{"formula": "(010) triclinic LaSeO3F surface", "sg": "P-1, No. 2", "case": "film thickness 13.4 Å", "xc": "HSE06", "IP [eV]": 6.2}
{"formula": "Pb7S3Se4", "sg": "C2/m", "case": "Cl substituting for S (site 1 of 2), 1 in 9", "xc": "HSE06", "substitutional energy [eV]": -0.2}
{"formula": "trigonal LaPdZn", "sg": "P31m, No. 157", "case": "Y_La, sublattice concentration 1/9", "xc": "MACE-MPA-0 (machine-learned potential)", "substitutional energy [eV]": -0.1}
{"formula": "trigonal HfNbPtS6", "sg": "P3m1, No. 156", "case": "neutral S_Hf, relative to the pure elements, supercell of 36 atoms", "xc": "LDA", "remark": "doubtful: it includes the strain energy of another functional's geometry", "formation energy [eV]": 6.1}
{"formula": "hexagonal Al3PAs2", "sg": "P6_3mc, No. 186", "xc": "PBEsol", "bulk modulus K [GPa]": 77}
{"formula": "tetragonal CoNi3Pt4", "sg": "I4/mmm, No. 139", "xc": "PBEsol", "formation energy from the elements [eV atom⁻¹]": -0.1}
{"formula": "orthorhombic AgCuAu2Sn2", "sg": "Cmme, No. 67", "xc": "PET-OMat-S (machine-learned potential)", "remark": "without LO-TO splitting", "highest-frequency Γ mode without LO–TO splitting [cm^-1]": 169}
{"formula": "monoclinic hafnium germanate", "sg": "C2/c, No. 15", "xc": "r²SCAN+rVV10", "calculated largest eigenvalue gap in the neighborhood of the Fermi level [eV]": 4.973, "calculated E_LUMO − E_HOMO [eV]": 4.973}
{"formula": "tetragonal HfTiGe", "sg": "I4/mmm, No. 139", "case": "neutral B_i, relative to the pure elements, supercell of 30 atoms", "xc": "HSE06", "remark": "doubtful: it includes the strain energy of another functional's geometry", "formation energy [eV]": -0.7}
{"formula": "TiVInC", "sg": "P63mc", "xc": "r2SCAN", "formation energy from the elements [eV atom⁻¹]": -0.6}
{"formula": "Ba2LaRuO6", "sg": "P-1", "xc": "r²SCAN+D3(BJ)-ATM", "remark": "not the ground state", "calculated largest eigenvalue gap in the neighborhood of the Fermi level [eV]": 0.976, "calculated E_LUMO − E_HOMO [eV]": 0.976}
{"formula": "rhombohedral MgCdZn2Te4", "sg": "R3m, No. 160", "case": "Bi_Te (next to 1 Cd and 3 Zn), sublattice concentration 1/16", "xc": "PBEsol", "remark": "doubtful: the moment doesn't fit the electron count, so bands are partly filled on this k-mesh", "net spin magnetization integrated over the cell [Bohr magnetons]": 0.556, "largest on-site spin moment [Bohr magnetons]": 0.108}